WF6 on GaN(0001), top Ga atoms three-quarters NH2-terminated and one-quarter NH3-terminated, associative (non-dissociative) adsorption at 0.95 nm⁻² by r2SCAN+rVV10 (remark: the gap nearly closes, so it's sensitive to the cell and method; the slab has an unscreened polarization field) -> closest-contact distance between adsorbate W and surface N atoms not bonded to each other 3.79 Å, largest adsorption-induced change in W-F bond length 0.004 Å